compound & symmetry & system & measured & method & conduction-band effective mass [m₀] \\
\hline
Li2O & Fm-3m & - & - & DFT-LDA & 0.50 \\
SnSi3C4 & P-43m & - & - & WC & 0.49 \\
rock-salt CaO & Fm-3m & at 12 GPa & CaO (phase not stated) at ambient pressure: electron mass = 0.5 m_e (700 K, Hall mobility) & DFT (PBEsol) & 0.52 \\
CsCl-type CsI & - & - & electron mass = 0.42 m_e (CsCl type, band mass, not polaron mass) & DFT-LDA & 0.47 \\